Simulation summary

At the DFT (r2SCAN) level, the (001) surface of Ba4Nd2Cu5TaO14 (P4/mmm) shows a surface energy of 1.33 J/m².